Crystal	Case	Functional	Wiberg bond order from Ni to the ligand's alcohol OH	Wiberg bond index between nickel and the aqua ligand
[Ni(C2H6O2)(H2O)4]²⁺(aq)	octahedral, triplet, ligand bound by 2 alcohol OH, protonated at coordinated alcohol O ×2; ligand, in any protonation state: ethylene glycol	ωB97M-V/SMD//B3LYP-D4 with no outer waters	0.16	0.17